Calculated properties

Within r2SCAN, TiNbVMo in F-43m (remark: metallic, and in good metals electrons carry most of the heat) is found to have a ratio of bulk modulus to shear modulus of 2.84, a P-wave velocity V_P of 5.74 km/s, a shear-wave speed c_s of 2.81 km/s, a mean sound speed of 3.16 km/s, a T_D of 371 K and a minimum lattice thermal conductivity κ_min of 0.99 W m-1 K-1.
AsCoO4 in I41md, No. 109 was studied in r²SCAN+U, where its electron effective mass m* equals 0.77 m_e.
AuSc2Y in Cmcm, No. 63 was studied in r2SCAN, where its Fermi-level density of states equals 0.85 per eV per atom.
H2Ni3O10RaV2 in R-3m, No. 166 was studied in r²SCAN+U, where its energy above the convex hull equals 0.0 meV/atom, its D_calc equals 5.22 g/cm^3 and its formation energy per atom including spin-orbit coupling equals -2.005 eV/atom.
Within r2SCAN, Fe4RhW in F-43m, No. 216 is found to have a Fe–Fe nearest-neighbor distance of 2.35 angstrom, a d_NN(W–Fe) of 2.77 angstrom and a d_NN(Fe–Rh) of 2.78 angstrom.
Ga4In3Sn in Pmmn, No. 59 was studied in r2SCAN, where its plasma frequency equals 6.43 eV, its RMS Fermi velocity equals 9.32 ×10⁵ m/s, its resistivity–mean free path product (ρλ) equals 11.9 ×10⁻¹⁶ Ω m², its plasma frequency along the direction where it is lowest equals 5.32 eV, its maximum Drude plasma frequency equals 7.38 eV and its product of bulk resistivity and mean free path (ρ_0λ) along the optimal axis equals 9.41 ×10⁻¹⁶ Ω m².
Within r2SCAN, CaCu2Ge2 in I4/mmm, No. 139 is found to have a wavelength of the dip in R(λ) of 650 nm and a minimum reflectance of the dip of 36 %.
InIrSe3 in R-3 was studied in r2SCAN, where its per-atom electron population of the occupied In(5s) states equals 1.1, its barycentre of the filled part of the In 5s band referenced to the valence band edge E_v equals -5.57 eV, its per-atom electron population of the occupied In(5p) states equals 1.6, its per-atom electron population of the occupied Ir(5d) states equals 7.7, its barycentre of the filled part of the Ir 5d band referenced to the valence band edge E_v equals -2.71 eV and its per-atom electron population of the occupied Se(4p) states equals 4.4.
Within r2SCAN, Ga2La5Zn5 in C2/m, No. 12 is found to have a width of the hyperbolic frequency range of 0.00 eV and a mean ε2 over 800–2500 nm (interband only, no Drude term) of 39.
Within r²SCAN+rVV10, C4H9Cl3Sn in P21/m (remark: elastically unstable) is found to have a C44 of -0.1 GPa, a C55 of 4.2 GPa, a C66 of 3.3 GPa, a C15 of 1.2 GPa, a C25 of 0.3 GPa and a C35 of -2.3 GPa.
Within r2SCAN, S2SnY3 in Immm, No. 71 is found to have a Fermi-level density of states of 0.31 per eV per atom.
Ba4CaZn in P4/mmm, No. 123 was studied in r2SCAN, where its relative change in magnetic moment per unit volumetric strain, (dM/M)/(dV/V) equals 0.11 and its incompressibility K equals 12.6 GPa.
Within r2SCAN, AuCa3Zn3 in C2/m, No. 12 is found to have a plasma frequency of 3.60 eV, an RMS Fermi velocity of 4.26 ×10⁵ m/s, a resistivity–mean free path product (ρλ) of 17.9 ×10⁻¹⁶ Ω m², a plasma frequency along the direction where it is lowest of 2.52 eV, a maximum Drude plasma frequency of 4.38 eV and a product of bulk resistivity and mean free path (ρ_0λ) along the optimal axis of 12.8 ×10⁻¹⁶ Ω m².
Within r2SCAN, PtSn3Y in I4mm, No. 107 is found to have a Fermi-level density of states of 0.25 per eV per atom.
Hf2Rh5Ta in Pbam, No. 55 was studied in r2SCAN, where its Hf 5d partial density of states at the Fermi level per eV per Hf atom equals 0.19, its Ta 5d partial density of states at the Fermi level per eV per Ta atom equals 0.46 and its Rh 4d partial density of states at the Fermi level per eV per Rh atom equals 0.25.
AlNi14Ta in P4/mmm, No. 123 was studied in r2SCAN, where its volume equals 11.0 Å³/atom.